Relaxed structures from a DFT study of Ni on Si's site at the Si core of the Lomer edge dislocation in SiC (F-43m)

They can include metastable forms and reference structures, such as a clean host or a free molecule. Learned potentials proposed many of the starting structures, and made any amorphous part.

The defect in the dipole's cell (C280NiSi279, net moment 2 μB), relaxed in r2SCAN:
560
Lattice="15.3561 -15.482 -1.5404 15.3562 15.482 1.5401 0 0 12.3218" pbc="T T T"
Si 15.301 -13.826 0
C 13.909 -12.654 0
C 16.957 -12.73 0.001
Si 18.831 -9.455 -0.002
Si 15.745 -9.4 -0.001
Si 12.735 -9.317 0
Si 9.728 -9.204 0
C 20.437 -8.369 -0.004
C 14.275 -8.264 0
C 17.316 -8.314 -0.003
C 8.188 -8.19 0
C 11.269 -8.203 0
Si 6.648 -5.153 0
Si 9.723 -5.152 -0.001
Si 12.732 -5.066 -0.001
Si 15.733 -4.991 -0.001
Si 18.823 -4.955 -0.001
Si 21.967 -4.887 0
Si 25.12 -4.884 0
C 8.184 -4.165 -0.002
C 5.175 -4.052 0
C 11.194 -4.049 -0.001
C 14.166 -3.906 0
C 17.218 -3.865 0
C 20.341 -3.796 0
C 26.743 -3.795 0
C 23.542 -3.698 0
Si 7.017 -1.003 -0.016
Si 9.333 -1.009 -0.007
Si 4.131 -0.694 0.018
Si 12.208 -0.672 0.001
Si 1.099 -0.594 0.003
Si 15.259 -0.584 0.001
Si 18.36 -0.518 0
Si 28.718 -0.52 0
Si 21.551 -0.366 0
Si 25.531 -0.367 0
C 5.776 0.337 0.084
C 15.058 -14.91 1.541
Si 14.069 -11.565 1.54
Si 17.117 -11.636 1.54
C 18.756 -10.565 1.541
C 15.66 -10.491 1.541
C 12.674 -10.373 1.541
Si 8.187 -7.177 1.54
Si 11.27 -7.181 1.54
Si 14.285 -7.195 1.54
Si 17.326 -7.199 1.539
Si 20.437 -7.214 1.539
Si 23.545 -7.215 1.54
C 6.642 -6.169 1.54
C 9.733 -6.168 1.539
C 12.776 -6.114 1.54
C 15.789 -6.085 1.539
C 18.87 -6.083 1.539
C 21.989 -6.044 1.54
Si 8.184 -3.157 1.533
Si 5.243 -3.009 1.539
Si 11.121 -3.004 1.537
Si 14.044 -2.821 1.54
Si 17.1 -2.762 1.54
Si 20.258 -2.671 1.54
Si 26.825 -2.67 1.541
Si 23.542 -2.541 1.54
C 6.764 -2.03 1.536
C 9.599 -2.029 1.532
C 12.45 -1.755 1.54
C 15.47 -1.672 1.541
C 18.563 -1.615 1.541
C 28.518 -1.616 1.541
C 21.772 -1.483 1.54
C 25.31 -1.483 1.541
Si 6.206 1.426 1.545
Si 10.156 1.439 1.539
Si 3.027 1.585 1.54
Si 13.34 1.598 1.54
Si 16.426 1.661 1.54
Si 19.442 1.758 1.54
Si 27.642 1.756 1.54
Si 22.255 2.085 1.54
Si 24.831 2.085 1.54
C 8.207 2.403 1.537
C 11.611 2.659 1.541
C 14.773 2.758 1.541
C 17.821 2.83 1.54
C 20.703 3.049 1.541
C 26.383 3.049 1.54
C 23.543 3.322 1.54
Si 6.63 5.927 1.537
Si 9.771 5.955 1.549
Si 12.915 6.044 1.543
Si 15.991 6.088 1.541
Si 18.998 6.166 1.541
Si 22.004 6.278 1.54
C 8.192 7.102 1.54
C 11.311 7.136 1.545
C 14.425 7.181 1.542
C 17.46 7.221 1.541
C 20.464 7.279 1.541
Si 18.994 10.415 1.541
Si 12.908 10.532 1.541
Si 15.995 10.492 1.541
C 14.51 11.618 1.541
C 17.558 11.572 1.542
C 3.902 -1.775 1.553
C 4.763 2.649 1.553
Si 15.307 -13.824 3.081
C 13.911 -12.653 3.081
C 16.962 -12.728 3.081
Si 15.743 -9.398 3.081
Si 18.824 -9.446 3.081
Si 12.734 -9.317 3.081
Si 9.728 -9.204 3.081
C 20.433 -8.362 3.081
C 14.274 -8.263 3.081
C 17.312 -8.308 3.081
C 8.188 -8.189 3.081
C 11.268 -8.202 3.081
Si 6.65 -5.153 3.079
Si 9.724 -5.151 3.078
Si 12.733 -5.066 3.079
Si 15.733 -4.992 3.081
Si 18.823 -4.956 3.081
Si 21.966 -4.887 3.081
Si 25.119 -4.884 3.081
C 8.186 -4.162 3.076
C 5.178 -4.053 3.08
C 11.195 -4.049 3.078
C 14.167 -3.906 3.081
C 17.218 -3.865 3.081
C 20.341 -3.797 3.081
C 26.744 -3.794 3.081
C 23.542 -3.698 3.081
Si 7.035 -1.03 3.082
Si 9.337 -1.029 3.08
Si 4.166 -0.683 3.082
Si 12.203 -0.675 3.081
Si 1.115 -0.589 3.081
Si 15.256 -0.584 3.081
Si 18.359 -0.518 3.081
Si 28.725 -0.519 3.081
Si 21.551 -0.366 3.081
Si 25.533 -0.367 3.081
C 5.888 0.378 3.094
C 10.486 0.381 3.081
C 2.789 0.509 3.082
C 13.584 0.516 3.081
C 16.67 0.575 3.081
C 19.764 0.671 3.081
C 27.321 0.671 3.081
C 22.724 1.067 3.081
C 24.361 1.068 3.081
Si 8.194 3.572 3.079
Si 4.901 3.758 3.085
Si 11.477 3.763 3.081
Si 14.615 3.851 3.081
Si 17.662 3.919 3.081
Si 20.611 4.101 3.081
Si 26.476 4.101 3.081
Si 23.544 4.288 3.081
C 6.598 4.773 3.08
C 9.786 4.783 3.081
C 12.979 4.923 3.081
C 16.073 4.995 3.081
C 19.057 5.11 3.081
C 22.015 5.272 3.081
C 25.073 5.272 3.081
Si 11.301 8.28 3.083
Si 14.409 8.29 3.082
Si 17.446 8.289 3.081
Si 20.461 8.301 3.08
C 9.742 9.442 3.081
C 12.865 9.408 3.082
C 15.943 9.4 3.082
C 18.955 9.368 3.081
Si 14.625 12.719 3.082
Si 17.674 12.65 3.086
C 16.25 13.803 3.083
C 15.058 -14.91 4.62
Si 14.068 -11.565 4.621
Si 17.116 -11.636 4.621
C 18.756 -10.565 4.62
C 15.66 -10.491 4.621
C 12.674 -10.372 4.621
Si 8.188 -7.176 4.621
Si 11.269 -7.18 4.621
Si 14.285 -7.194 4.621
Si 17.326 -7.199 4.622
Si 20.437 -7.214 4.622
Si 23.545 -7.215 4.621
C 6.643 -6.167 4.621
C 9.732 -6.165 4.621
C 12.776 -6.113 4.621
C 15.789 -6.085 4.622
C 18.87 -6.083 4.622
C 21.989 -6.044 4.621
Si 8.187 -3.164 4.621
Si 5.249 -3.012 4.621
Si 11.124 -3.009 4.621
Si 14.044 -2.821 4.621
Si 17.1 -2.762 4.621
Si 20.258 -2.671 4.621
Si 26.827 -2.67 4.621
Si 23.542 -2.542 4.621
C 6.769 -2.043 4.621
C 9.604 -2.039 4.621
C 3.922 -1.762 4.621
C 12.45 -1.756 4.621
C 15.469 -1.672 4.621
C 18.562 -1.615 4.621
C 28.522 -1.615 4.621
C 21.772 -1.483 4.621
C 25.312 -1.483 4.621
Si 6.228 1.436 4.621
Si 10.149 1.438 4.621
Si 3.04 1.593 4.621
Si 13.335 1.598 4.621
Si 16.423 1.661 4.621
Si 19.441 1.758 4.621
Si 27.645 1.757 4.621
Si 22.255 2.085 4.621
Si 24.831 2.085 4.621
C 8.194 2.408 4.621
C 4.773 2.654 4.621
C 11.604 2.657 4.621
C 14.769 2.758 4.621
C 17.819 2.83 4.621
C 20.702 3.049 4.621
C 26.384 3.048 4.621
C 23.543 3.322 4.621
Si 6.624 5.937 4.621
Si 9.758 5.942 4.621
Si 12.909 6.04 4.621
Si 15.988 6.087 4.621
Si 18.997 6.166 4.621
Si 22.004 6.278 4.621
C 8.189 7.104 4.621
C 11.303 7.128 4.621
C 14.421 7.178 4.621
C 17.458 7.22 4.621
C 20.464 7.279 4.621
Si 18.996 10.414 4.621
Si 12.909 10.533 4.622
Si 15.996 10.49 4.623
C 14.511 11.619 4.622
C 17.559 11.569 4.624
C 5.888 0.378 6.148
Si 15.301 -13.826 6.162
C 13.909 -12.654 6.161
C 16.957 -12.73 6.16
Si 18.831 -9.455 6.163
Si 15.745 -9.4 6.162
Si 12.735 -9.317 6.161
Si 9.728 -9.204 6.161
C 20.437 -8.369 6.165
C 14.275 -8.264 6.161
C 17.316 -8.314 6.164
C 8.188 -8.189 6.161
C 11.268 -8.202 6.161
Si 6.65 -5.153 6.163
Si 9.724 -5.151 6.164
Si 12.733 -5.066 6.162
Si 15.733 -4.991 6.162
Si 18.823 -4.955 6.162
Si 21.967 -4.887 6.162
Si 25.12 -4.884 6.161
C 8.186 -4.162 6.166
C 5.178 -4.053 6.162
C 11.195 -4.049 6.164
C 14.167 -3.906 6.161
C 17.218 -3.865 6.161
C 20.341 -3.797 6.161
C 26.744 -3.795 6.161
C 23.542 -3.698 6.161
Si 7.035 -1.03 6.159
Si 9.337 -1.029 6.162
Si 4.166 -0.683 6.16
Si 12.203 -0.674 6.161
Si 1.115 -0.589 6.161
Si 15.256 -0.584 6.161
Si 18.359 -0.518 6.161
Si 28.725 -0.519 6.161
Si 21.551 -0.366 6.161
Si 25.533 -0.367 6.161
C 10.486 0.381 6.161
C 2.789 0.509 6.16
C 13.584 0.516 6.161
C 16.67 0.575 6.161
C 19.764 0.671 6.161
C 27.321 0.671 6.161
C 22.724 1.068 6.161
C 24.361 1.067 6.161
Si 8.194 3.572 6.162
Si 4.901 3.758 6.157
Si 11.477 3.763 6.161
Si 14.615 3.851 6.161
Si 17.662 3.919 6.161
Si 20.611 4.101 6.161
Si 26.476 4.101 6.161
Si 23.544 4.288 6.161
C 6.598 4.773 6.162
C 9.786 4.783 6.161
C 12.979 4.923 6.161
C 16.073 4.995 6.161
C 19.057 5.111 6.161
C 22.015 5.272 6.161
C 25.073 5.272 6.161
Si 11.301 8.28 6.159
Si 14.408 8.289 6.16
Si 17.447 8.289 6.161
Si 20.462 8.301 6.161
C 9.742 9.442 6.161
C 12.865 9.407 6.16
C 15.942 9.397 6.16
C 18.956 9.368 6.161
Si 14.629 12.72 6.161
Si 17.684 12.656 6.161
C 16.26 13.807 6.161
C 15.043 -14.914 7.7
Si 14.067 -11.566 7.702
Si 17.113 -11.645 7.704
C 18.763 -10.584 7.708
C 15.661 -10.493 7.701
C 12.674 -10.372 7.701
Si 8.188 -7.177 7.702
Si 11.27 -7.181 7.702
Si 14.286 -7.195 7.702
Si 17.327 -7.2 7.703
Si 20.439 -7.216 7.703
Si 23.547 -7.216 7.702
C 6.642 -6.169 7.702
C 9.733 -6.168 7.703
C 12.777 -6.114 7.702
C 15.79 -6.086 7.702
C 18.871 -6.084 7.702
C 21.99 -6.045 7.702
Si 8.184 -3.157 7.709
Si 5.243 -3.009 7.703
Si 11.121 -3.004 7.705
Si 14.044 -2.821 7.701
Si 17.1 -2.762 7.701
Si 20.258 -2.671 7.701
Si 26.826 -2.67 7.701
Si 23.542 -2.541 7.701
C 6.764 -2.03 7.706
C 9.599 -2.029 7.71
C 3.902 -1.776 7.689
C 12.45 -1.755 7.702
C 15.47 -1.672 7.701
C 18.563 -1.615 7.701
C 28.518 -1.616 7.7
C 21.772 -1.483 7.701
C 25.311 -1.484 7.701
Si 6.205 1.426 7.697
Si 10.156 1.439 7.703
Si 3.027 1.585 7.702
Si 13.34 1.598 7.702
Si 16.426 1.661 7.701
Si 19.442 1.758 7.701
Si 27.642 1.756 7.701
Si 22.255 2.085 7.701
Si 24.831 2.085 7.701
C 8.206 2.403 7.705
C 4.763 2.649 7.689
C 11.611 2.659 7.701
C 14.773 2.758 7.701
C 17.821 2.83 7.701
C 20.703 3.049 7.701
C 26.383 3.049 7.701
C 23.543 3.322 7.701
Si 6.63 5.927 7.705
Si 9.771 5.955 7.693
Si 12.915 6.044 7.699
Si 15.991 6.088 7.701
Si 18.999 6.166 7.701
Si 22.005 6.278 7.701
C 8.192 7.102 7.702
C 11.311 7.135 7.697
C 14.425 7.18 7.7
C 17.46 7.221 7.701
C 20.464 7.28 7.701
Si 18.996 10.413 7.701
Si 12.909 10.532 7.7
Si 15.996 10.49 7.699
C 14.511 11.618 7.7
C 17.559 11.569 7.698
Si 15.287 -13.83 9.241
C 13.9 -12.654 9.241
C 16.931 -12.738 9.241
Si 18.833 -9.458 9.241
Si 15.746 -9.401 9.242
Si 12.735 -9.318 9.242
Si 9.728 -9.204 9.242
C 20.439 -8.37 9.241
C 14.276 -8.265 9.242
C 17.318 -8.315 9.241
C 8.188 -8.19 9.242
C 11.269 -8.203 9.242
Si 6.648 -5.153 9.242
Si 9.723 -5.152 9.243
Si 12.732 -5.066 9.242
Si 15.733 -4.991 9.242
Si 18.823 -4.955 9.241
Si 21.967 -4.887 9.241
Si 25.12 -4.885 9.241
C 8.185 -4.165 9.244
C 5.175 -4.052 9.242
C 11.194 -4.049 9.243
C 14.166 -3.906 9.242
C 17.218 -3.865 9.241
C 20.341 -3.797 9.241
C 26.744 -3.795 9.241
C 23.542 -3.698 9.241
Si 9.333 -1.009 9.249
Si 4.131 -0.695 9.224
Si 12.208 -0.672 9.241
Si 1.099 -0.594 9.239
Si 15.259 -0.584 9.241
Si 18.36 -0.518 9.241
Si 28.719 -0.52 9.241
Si 21.551 -0.366 9.241
Si 25.531 -0.367 9.241
C 5.776 0.337 9.157
C 10.503 0.387 9.245
C 2.75 0.495 9.236
C 13.593 0.515 9.242
C 16.675 0.574 9.241
C 19.766 0.671 9.241
C 27.315 0.67 9.241
C 22.724 1.068 9.241
C 24.359 1.067 9.241
Si 8.253 3.584 9.227
Si 4.916 3.719 9.234
Si 11.503 3.768 9.239
Si 14.626 3.852 9.241
Si 17.667 3.919 9.242
Si 20.613 4.102 9.241
Si 26.475 4.101 9.241
Si 23.544 4.288 9.241
C 9.821 4.808 9.229
C 12.994 4.93 9.239
C 16.079 4.997 9.241
C 19.06 5.111 9.241
C 22.016 5.272 9.241
C 25.073 5.272 9.241
Si 11.303 8.279 9.24
Si 14.41 8.29 9.241
Si 17.447 8.289 9.241
Si 20.461 8.301 9.242
C 9.744 9.441 9.242
C 12.866 9.407 9.241
C 15.944 9.4 9.241
C 18.955 9.368 9.242
Si 14.625 12.719 9.24
Si 17.674 12.65 9.236
C 16.25 13.803 9.239
Si 7.017 -1.003 9.258
C 6.616 4.748 9.251
C 15.043 -14.914 10.783
Si 14.067 -11.566 10.781
Si 17.113 -11.645 10.779
C 18.764 -10.584 10.775
C 15.661 -10.493 10.781
C 12.674 -10.373 10.782
Si 8.187 -7.177 10.782
Si 11.27 -7.182 10.782
Si 14.286 -7.195 10.782
Si 17.327 -7.2 10.78
Si 20.439 -7.216 10.78
Si 23.547 -7.216 10.781
C 6.641 -6.169 10.782
C 9.733 -6.169 10.782
C 12.777 -6.114 10.782
C 15.79 -6.086 10.781
C 18.871 -6.084 10.781
C 21.99 -6.045 10.781
Si 8.18 -3.158 10.782
Si 5.239 -3.007 10.782
Si 11.119 -3.003 10.782
Si 14.043 -2.82 10.782
Si 17.1 -2.762 10.782
Si 20.258 -2.671 10.782
Si 26.825 -2.67 10.782
Si 23.542 -2.541 10.782
C 6.76 -2.034 10.782
C 9.596 -2.03 10.782
C 3.906 -1.763 10.782
C 12.449 -1.754 10.782
C 15.47 -1.672 10.782
C 18.563 -1.615 10.782
C 28.516 -1.617 10.782
C 21.772 -1.483 10.782
C 25.31 -1.484 10.782
Ni 6.037 1.308 10.782
Si 10.234 1.471 10.782
Si 2.988 1.56 10.782
Si 13.366 1.603 10.782
Si 16.434 1.662 10.782
Si 19.445 1.758 10.782
Si 27.637 1.756 10.782
Si 22.255 2.085 10.782
Si 24.829 2.085 10.782
C 4.657 2.602 10.782
C 8.588 2.56 10.782
C 11.68 2.667 10.782
C 14.794 2.76 10.782
C 17.828 2.831 10.782
C 20.704 3.05 10.782
C 26.38 3.049 10.782
C 23.543 3.323 10.782
Si 6.633 5.924 10.782
Si 9.773 5.952 10.782
Si 12.918 6.044 10.782
Si 15.993 6.088 10.782
Si 18.999 6.166 10.782
Si 22.004 6.278 10.782
C 8.194 7.1 10.782
C 11.312 7.134 10.782
C 14.426 7.181 10.782
C 17.461 7.221 10.782
C 20.464 7.279 10.782
Si 18.994 10.415 10.782
Si 12.909 10.532 10.782
Si 15.996 10.491 10.782
C 14.51 11.618 10.781
C 17.559 11.572 10.781
C 10.503 0.387 12.319
C 2.75 0.495 12.328
C 13.593 0.515 12.322
C 16.675 0.574 12.322
C 19.766 0.671 12.322
C 27.315 0.67 12.322
C 22.724 1.068 12.322
C 24.359 1.067 12.322
Si 8.253 3.584 12.337
Si 4.916 3.719 12.329
Si 11.503 3.768 12.324
Si 14.626 3.852 12.322
Si 17.667 3.919 12.322
Si 20.613 4.102 12.322
Si 26.475 4.101 12.322
Si 23.544 4.288 12.322
C 6.616 4.748 12.313
C 9.821 4.808 12.335
C 12.994 4.93 12.325
C 16.079 4.997 12.323
C 19.06 5.111 12.322
C 22.016 5.272 12.322
C 25.073 5.272 12.322
Si 11.302 8.28 12.324
Si 14.41 8.291 12.323
Si 17.447 8.289 12.322
Si 20.461 8.301 12.322
C 9.744 9.441 12.322
C 12.866 9.407 12.323
C 15.944 9.4 12.322
C 18.955 9.368 12.322
Si 14.624 12.718 12.322
Si 17.677 12.656 12.322
C 16.247 13.803 12.322
